formula  space group  case  experiment  theory  remark  ΔEf [eV]
rhombohedral Bi  -  neutral vacancy, 32-atom cell, chemical potentials of the pure elements  Bi (rhombohedral, R-3m): vacancy formation energy 0.35 eV  GGA-PBE  -  1.36
Mo2S2SeTe  P3m1  neutral Mo interstitial, 24-atom cell, from the pure elements  -  rev-vdW-DF2  doubtful: the cells may differ in a second way, such as a distortion that only some of them made, so their differences needn't come from the stated change  3.47
ordered CdS0.5Se0.5  R-3m, no. 166  neutral Se on the S site, 28-atom cell, chemical potentials of the pure elements  -  SevenNet-0 (machine-learned potential)  -  0.05
C  I41/amd, no. 141  neutral O in an interstitial position, -1% biaxial (001) strain, 32-atom supercell, elemental reference states  -  GGA-PBE  doubtful: it includes the strain energy of another functional's geometry  9.14
ordered Cd0.5Zn0.5Te  P-4m2, no. 115  neutral Zn-site vacancy, 32-atom cell, chemical potentials of the pure elements  -  GGA-PBE  doubtful: it includes the strain energy of another functional's geometry  1.81
AlGaInP3  P3m1, no. 156  neutral Ga on the Al site, 24-atom cell, chemical potentials of the pure elements  -  PET-OMAD-S (machine-learned potential)  -  0.36
ordered AlAs0.8Sb0.2  I-4m2, no. 119  neutral Sb self-interstitial, 30-atom cell, chemical potentials of the pure elements  -  GGA-PBEsol  -  3.58
Pd2Si  P31m, no. 157  neutral Si on the Pd site (4-fold site), 27-site supercell, μ_Pd at the Pd-rich limit  -  PET-OMAD-S (machine-learned potential)  -  4.63
AgHfGe  I4/mmm, no. 139  neutral Ag on the Ge site, 30-atom cell, chemical potentials of the pure elements  -  GGA-PBE  doubtful: it includes the strain energy of another functional's geometry  1.89
GeHf5N8  Pm  neutral Hf vacancy (site 3 of 5), 28-atom cell, from the pure elements  -  GGA-PBE  doubtful: it includes the strain energy of another functional's geometry  9.85
β-Ga2Se3  -  neutral Ga-site vacancy (site 2 of 2), 30-site supercell, μ_Se at the Se-rich limit  -  LDA  doubtful: it includes the strain energy of another functional's geometry  1.61
Bi2Sb2Se3Te3  Cm  neutral H interstitial, 30-atom cell, from the pure elements  -  GGA-PBE  doubtful: it includes the strain energy of another functional's geometry  1.31
LuCu4Al8  Immm  neutral Al-on-Cu antisite, 26-atom cell, from the pure elements  -  MACE-MPA-0 (machine-learned potential)  -  0.99
ordered MoS0.25Te1.75  P3m1, no. 156  neutral Mo-site vacancy (site 4 of 4), 36-atom cell, chemical potentials of the pure elements  -  r²SCAN  doubtful: it includes the strain energy of another functional's geometry  3.46
ordered Mg0.25Cd0.5Zn0.25S  Pm, no. 6  neutral S self-interstitial, biaxial ε∥ = -1.2% in (001) (parent hex. {10-10}), 32 atoms per cell, pure-element chemical potentials  -  GGA-PBEsol  -  0.88
Al5Ni  Cmmm, no. 65  neutral Al on the Ni site, 36-site supercell, μ_Al at the Al-rich limit  -  optB88-vdW  doubtful: it includes the strain energy of another functional's geometry  0.13
WTaSSe3  P3m1, no. 156  neutral W-site vacancy, 24-atom cell, chemical potentials of the pure elements  -  LDA  doubtful: it includes the strain energy of another functional's geometry  5.09
ordered ZnS0.5Se0.5  P3m1, no. 156  neutral S-site vacancy, 36-atom cell, chemical potentials of the pure elements  -  PBEsol+D3(BJ)  doubtful: it includes the strain energy of another functional's geometry  4.17
ordered Ge0.5Si0.5C  P3m1, no. 156  neutral C on the Si site (site 2 of 2), 32-atom cell, chemical potentials of the pure elements  -  BLYP  doubtful: it includes the strain energy of another functional's geometry  3.35
B2 RuTi  -  neutral N in an interstitial position, 32-site supercell, μ_Ti at the Ti-rich limit  -  PET-MAD-S 1.6 (machine-learned potential)  -  -0.59
Ag2CuAl3  P3m1  neutral Cu vacancy, 24-atom cell, from the pure elements  -  PET-OMAD-S (machine-learned potential)  -  0.87
Al2GaPAs2  P3m1, no. 156  neutral As on the Ga site, 24-atom cell, chemical potentials of the pure elements  -  r²SCAN  doubtful: it includes the strain energy of another functional's geometry  2.51
SnSi5C6  P3m1  neutral Si vacancy (site 3 of 5), 48-atom cell, from the pure elements  -  r²SCAN  doubtful: it includes the strain energy of another functional's geometry  6.91
ordered Ta0.5Nb0.5C  R-3m, no. 166  neutral Nb-site vacancy, 28-atom cell, chemical potentials of the pure elements  -  r²SCAN  -  3.87
SnPS3  Pc  neutral S-on-P antisite (site 2 of 2), 40-atom cell, from the pure elements  -  MACE-MPA-0 (machine-learned potential)  -  2.13
cubic GeTe  Fm-3m  neutral Te vacancy, 32-atom cell, Ge-rich  -  WC  -  2.21
ordered W0.5Mo0.5Se0.5Te1.5  P3m1, no. 156  neutral Li in an interstitial position, 24-atom cell, chemical potentials of the pure elements  -  MACE-MPA-0 (machine-learned potential)  doubtful: it includes the strain energy of another functional's geometry  -0.50
PdSeS  Pca21  neutral S vacancy, 24-atom cell, from the pure elements  -  rev-vdW-DF2  -  1.84
awaruite (FeNi3)  -  neutral Ni-site vacancy, 32-site supercell, μ_Fe at the Fe-rich limit  -  MACE-MPA-0 (machine-learned potential)  -  1.67
Ru2TaScSi2  Pmn21, no. 31  neutral Ta on the Ru site (site 1 of 2), 24-atom cell, chemical potentials of the pure elements  -  GGA-PBE  -  1.61
willemite-II Si3N4  -  neutral N-site vacancy, 28-site supercell, μ_N at the N-rich limit  -  GGA-PBEsol  doubtful  5.42
rock-salt PbTe  Fm-3m  neutral Pb interstitial, 32-atom cell, Te-rich  -  GGA-PBE  -  3.12